First-principles data

SOGGA predicts that CoNi₂CuPt (C2) (remark: doubtful: it includes the strain energy of another functional's geometry) has a mixing enthalpy with respect to Imm2 CoNi₂Cu₂ and Imm2 CoNi₂Pt₂ of -12.41 meV/atom.